First-principles data

DD-PBE0 on HSE06 geometries predicts that F on O's site next to Sr on Hf's site in monoclinic HfO2 (space group P21/c) (charge 0, spin 1/2, on the O site with 3 Hf at a mean 2.08 Å, about C1 symmetry, nucleus: O with 2 Hf at 2.03 to 2.10 Å, 1 O at 2.09 Å and 1 Sr at 2.37 Å, with the most spin) (remark: this charge is never the stable one) has an isotropic ¹⁷O hyperfine constant A_iso of -51.6 MHz, an axial component of the ¹⁷O hyperfine tensor, (A∥ − A_iso)/2 of -90.2 MHz, a ¹⁷O C_Q of -9.06 MHz and a ∫(ρ↑ − ρ↓) dV over the atom's Voronoi cell of 0.554 electrons.